Task: estimate the PBEsol result for substitutional Al on the vanadium site in indium vanadate-III (1 out of 6) (remark: doubtful: two programs disagree under PBEsol).
Answer: substitution energy 4.17 eV

Q: What does BEEF-vdW give for substitutional Rb on the K site in KIO3 (potassium iodate) (space group R3c, #161) (1 out of 6) (remark: doubtful: it includes the strain energy of another functional's geometry)?
A: The substitution energy is -0.03 eV.

Q: What does PET-OMat-S (machine-learned potential) give for substitutional Ag on the Ge site in scheelite zirconium germanate (1 out of 4)?
A: The substitution energy is 7.11 eV.

Task: estimate the PBEsol result for Ti substituting for Ta in Bi3TaO7 (space group C2221) (1 in 4).
Answer: substitution energy 1.33 eV